gas-phase exchange PtH(CH<sub>3</sub>)(cod) + BH<sub>3</sub> = PtH<sub>2</sub>(cod) + BH<sub>2</sub>CH<sub>3</sub>, cod: 1,5-cyclooctadiene by ωB97X-D3(BJ) => entropy of reaction at 298 K and 1 bar 19.0 J/(mol K), ΣZPE(products) − ΣZPE(reactants) 2.1 kJ/mol
the gas-phase abstraction Ti(CH3CH(CH3)O)4 + H → Ti(CH3CH(CH2)O)(CH3CH(CH3)O)3 + H2 by ωB97X-D3(BJ) => entropy of reaction at 298 K and 1 bar 24.7 J/(mol K), ΣZPE(products) − ΣZPE(reactants) -12.6 kJ/mol
the gas-phase ligand exchange NiHCl + SiH4 → NiH2 + SiH3Cl by ωB97X-D3(BJ) (remark: a ground state's spin is unsure) => entropy of reaction at 298 K and 1 bar 1.8 J/(mol K), ΣZPE(products) − ΣZPE(reactants) -3.5 kJ/mol
gas-phase ligand exchange Pt(MeCp)(CH3)3 + AlI3 → Pt(MeCp)(CH3)2I + Al(CH3)I2 by ωB97X-D3(BJ) => entropy of reaction at 298 K and 1 bar 16.8 J/(mol K)
gas-phase protolysis Mo(N(CH3)2)4 + (CH3)3CNH2 → Mo((CH3)3CNH)(N(CH3)2)3 + HN(CH3)2 by ωB97X-D3(BJ) => entropy of reaction at 298 K and 1 bar 3.3 J/(mol K), ΣZPE(products) − ΣZPE(reactants) 1.8 kJ/mol
the gas-phase reaction Hf(CH3O)(MeCp)2(CH3) + cyclo[CH2SiH2CH2SiH2] → Hf(CH2SiH2CH2SiH2OCH3)(MeCp)2(CH3), second reactant: a molecular model of a carbosilane ring of two Si; surface modeled: a low-k organosilicate by ωB97X-D3(BJ) => entropy of reaction at 298 K and 1 bar -186.6 J/(mol K), ΣZPE(products) − ΣZPE(reactants) 8.5 kJ/mol
gas-phase ligand exchange PtH(CH3)2Cp + BH3 → PtH2(CH3)Cp + BH2CH3 by ωB97X-D3(BJ) => entropy of reaction at 298 K and 1 bar 17.5 J/(mol K), ΣZPE(products) − ΣZPE(reactants) 2.3 kJ/mol
gas-phase reaction CoCp(CO)2 + Si(OCH3)(OSiH3)3 → Co(CH3O)(CO)2 + Si(OSiH3)3(cyclo[CHCHCHCHCH]), second reactant: a molecular model of a methoxy group; surface modeled: silica by ωB97X-D3(BJ) => entropy of reaction at 298 K and 1 bar 27.3 J/(mol K), ΣZPE(products) − ΣZPE(reactants) -11.6 kJ/mol
silyl-transfer reaction MoI<sub>4</sub> + SiHCl<sub>3</sub> → Mo(SiCl<sub>3</sub>)I<sub>3</sub> + HI in the gas phase by ωB97X-D3(BJ) => entropy of reaction at 298 K and 1 bar -16.0 J/(mol K), ΣZPE(products) − ΣZPE(reactants) -8.2 kJ/mol
gas-phase protolysis of (cyclopentadienyl)(1,5-cyclooctadiene)rhodium, Rh(cod)Cp + PH<sub>3</sub> → Rh(PH<sub>2</sub>)(cod) + CpH, cod: 1,5-cyclooctadiene by ωB97X-D3(BJ) => entropy of reaction at 298 K and 1 bar 36.2 J/(mol K), ΣZPE(products) − ΣZPE(reactants) 3.6 kJ/mol
Cu(acac) + SiH<sub>4</sub> → CuH(SiH<sub>3</sub>)(acac) (oxidative addition, gas phase), acac: acetylacetonate by ωB97X-D3(BJ) (remark: a species has a lower, rearranged form; a species is a high-lying triplet, not what would really form) => entropy of reaction at 298 K and 1 bar -99.5 J/(mol K), ΣZPE(products) − ΣZPE(reactants) -4.0 kJ/mol
the gas-phase reaction TiCpI3 → TiCpI2 + I by PBE0-D3(BJ) => reaction entropy at 298 K and 1 bar 143 J/(mol K)
gas-phase formation of NbH<sub>2</sub>F<sub>3</sub> and HF from NbHF<sub>4</sub> and H<sub>2</sub> by protonolysis by ωB97X-D3(BJ) => entropy of reaction at 298 K and 1 bar 23.1 J/(mol K), ΣZPE(products) − ΣZPE(reactants) 11.2 kJ/mol
gas-phase abstraction Ru(acac)3 + CH3 → Ru(CH3C(O)CHC(CH2)O)(acac)2 + CH4, acac: acetylacetonate by ωB97X-D3(BJ) => entropy of reaction at 298 K and 1 bar -10.2 J/(mol K), ΣZPE(products) − ΣZPE(reactants) 4.8 kJ/mol
exchange reaction TaH(CH<sub>3</sub>)<sub>3</sub>Cl(g) + BH<sub>3</sub>(g) → TaH<sub>2</sub>(CH<sub>3</sub>)<sub>3</sub>(g) + BH<sub>2</sub>Cl(g) by ωB97X-D3(BJ) => entropy of reaction at 298 K and 1 bar 30.8 J/(mol K), ΣZPE(products) − ΣZPE(reactants) -5.3 kJ/mol
gas-phase oxidative addition Ru(PhEt) + PH3 → RuH(PhEt)(PH2), PhEt: ethylbenzene by ωB97X-D3(BJ) (ωB97X-V for some structures) => entropy of reaction at 298 K and 1 bar -167.0 J/(mol K), ΣZPE(products) − ΣZPE(reactants) 11.8 kJ/mol